DFT results

| Compound | Symmetry | Method | Remark | Pugh ratio (K/G) | Speed of longitudinal sound waves [km s⁻¹] | Shear-wave speed c<sub>s</sub> [km s⁻¹] | Mean sound velocity v<sub>m</sub> [km s⁻¹] | Debye temperature θ<sub>D</sub> [K] | Theoretical minimum κ<sub>L</sub> [W/m·K] |
|---|---|---|---|---|---|---|---|---|---|
| Ta<sub>3</sub>VRu<sub>2</sub> | P4/mmm | r2SCAN | metallic, and in good metals electrons carry most of the heat | 2.52 | 5.20 | 2.65 | 2.97 | 354 | 0.93 |
| SrPd4As3 | P4/mmm | r2SCAN | metallic, and in good metals electrons carry most of the heat | 3.18 | 4.27 | 2.01 | 2.26 | 254 | 0.65 |
| Pt<sub>6</sub>Cu<sub>5</sub>Al | Cmmm | r2SCAN | metallic, and in good metals electrons carry most of the heat | 3.07 | 4.46 | 2.13 | 2.39 | 299 | 0.85 |
| YScHg | P2<sub>1</sub>/m | r2SCAN | metallic, and in good metals electrons carry most of the heat | 2.32 | 3.87 | 2.03 | 2.27 | 230 | 0.51 |
| Sc<sub>2</sub>FeGe<sub>2</sub> | Pbam | r2SCAN | metallic, and in good metals electrons carry most of the heat | 1.46 | 5.87 | 3.52 | 3.89 | 447 | 1.1 |
| LiSr<sub>2</sub>(CN<sub>2</sub>)Br<sub>3</sub> | Fd-3m | r2SCAN | - | 2.58 | 3.97 | 2.01 | 2.25 | 240 | 0.57 |
| Ba<sub>2</sub>GaF<sub>8</sub> | P-1 | r2SCAN | metallic, and in good metals electrons carry most of the heat | 2.59 | 3.98 | 2.01 | 2.25 | 274 | 0.74 |
| NaMg<sub>4</sub>(AsO<sub>4</sub>)<sub>3</sub> | I-42d | r2SCAN | - | 1.86 | 7.21 | 4.03 | 4.49 | 599 | 1.7 |